## Al atom dissolved interstitially in amorphous W$_2$N, largest-void insertion with ionic relaxation, mean of the per-site values
PBEsol on r2SCAN geometries results
remark: the same calculation in r2SCAN missed its lab check; a learned potential made the glass; other atoms move most in some hops; the glass settled further at some sites; single hops understate the barrier to diffusion
minimum migration energy for one hop: 1.78 eV
solution energy at the saddle point of the lowest-barrier hop, relative to bulk Al: 1.49 eV

## Si(110) surface with all other sites capped by H, band of the rock of SiH2 bonded to Ge and Si (mixed with the rock of SiH3 bonded to Si; one mode per cell) at the reacting site after the step Si2H6(g) → Si2H5* + H* (at two bonded surface atoms (bare Ge and bare Ge)), simulation cell of 1.3 nm²
r2SCAN+rVV10 results
remark: the product may have lower forms; less sure, as it couples to atoms that were held
contrib. of named motion to band: 64 %

## CH$_4$* decomposition into CH$_3$* and H* on rhodium (111) precovered with 7.9 CH$_3$ nm⁻², A = 1.01 nm²
RPBE//rev-vdW-DF2 results
remark: not checked against measurements; the layer rearranges into a higher form than its reference, and a lower one may exist; the search may have missed a lower arrangement of the layer
ΔE$_{rxn}$ (species adsorbed separately): 1.86 eV

## TaN in P$\bar{6}$m2, WC prototype, uniaxial deformation normal to the (10$\bar{1}$0) plane, zero transverse strain
r²SCAN results
relative change in volume ΔV/V$_0$ under 18% tensile strain: 18.0 %
relative change in volume ΔV/V$_0$ under 21% tensile strain: 21.0 %
relative change in volume ΔV/V$_0$ under 24% tensile strain: 24.0 %